1. As2SnTeSe4 [P1, no. 1], on the lattice of Sb2SnTeSe4: PBEsol (remark: doubtful) effective mass of electrons 0.73 m₀
2. La2YIn3Te6 [C2/m]: r2SCAN (remark: doubtful) effective mass of electrons 0.65 m₀
3. GeBi2Te4 [R-3m, no. 166], -1.2% uniaxial strain along [11-20]: r2SCAN+rVV10 effective mass of electrons 0.12 m₀
4. K2AcBiSe4 [P2/m]: r2SCAN (remark: doubtful) effective mass of electrons 0.32 m₀
5. RaSr2Pb6As6 [P-31m, no. 162]: MS0 effective mass of electrons 0.33 m₀
6. C4H8N2O3 [P21]: rVV10 effective mass of electrons 3.17 m₀
7. SiO2 [P6322], -2.4% uniaxial strain along [11-20]: TASK effective mass of electrons 0.58 m₀; vs observed: SiO2 (amorphous): electron mass 0.5 m_e (film, tunnelling effective mass, thermally grown thin oxide, Fowler-Nordheim tunnelling)
8. TiSHCl [R3m, no. 160], -1.6% biaxial strain in the (0001) plane: rVV10 effective mass of electrons 1.46 m₀
9. NaCl-type SrS: LDA effective mass of electrons 0.41 m₀
10. In2Ga3P5 [Imm2]: PBEsol effective mass of electrons 0.08 m₀
11. Mg4BiSe2Cl [I4/mmm, no. 139]: PBEsol+D3 effective mass of electrons 0.29 m₀
12. Be2Zn5S7 [R3m, no. 160], +3% biaxial strain in the (0001) plane: r2SCAN+rVV10 effective mass of electrons 0.25 m₀
13. NaAlSe2 [I-42d, no. 122]: MN15-L effective mass of electrons 0.26 m₀
14. Pb4GeTe5 [I4, no. 79]: optB88-vdW effective mass of electrons 0.27 m₀
15. wolframite InNbO4, -2% biaxial strain in the (001) plane: MGGAC (remark: doubtful) effective mass of electrons 2.51 m₀
16. SiSe2 [I-42d, no. 122], at 6 GPa: PBEsol effective mass of electrons 0.34 m₀
17. ordered CdTe0.75Se0.25 [P-43m, no. 215], +0.8% biaxial strain in the (001) plane: r2SCAN effective mass of electrons 0.09 m₀
18. C18H10Cl2 [P-1], at 2 GPa: rVV10 (remark: doubtful: the cell isn't fully relaxed) effective mass of electrons 5.06 m₀
19. BaFeSeO6 [P312, no. 149]: mBEEF effective mass of electrons 3.30 m₀
20. SrAgAuSiTe3Se [P1, no. 1]: r2SCAN effective mass of electrons 0.42 m₀
21. Ga2TeS [R3m], -3% uniaxial strain along [1-100]: rev-vdW-DF2 effective mass of electrons 0.15 m₀
22. Ga3InAlN5 [R3m]: r2SCAN effective mass of electrons 0.27 m₀
23. CdHgZn4S6 [P3m1, no. 156]: r2SCAN effective mass of electrons 0.18 m₀
24. ordered Mg1.5Zn0.5InPN4 [P1, no. 1]: r2SCAN effective mass of electrons 0.29 m₀